First-principles data

We ran HSE06-D3(BJ) on r²SCAN+rVV10 geometries on monolayer WSe2 on a polar monolayer of α-In2Se3-type In2S3 (2×2 on √3×√3 cells, rotated by 30°, the polar layer strained to fit, as the polar layer's dipole switches from away from WSe2 to toward it) (remark: not checked against measurements) and found that its change in the electrostatic potential step (vacuum above minus below) is 3.266 V.